First-principles data

Task: estimate the r2SCAN+D3(BJ) result for HfZr2S2Se4 [P3m1] (at 1.5 GPa).
Answer: calculated energy band gap 0.55 eV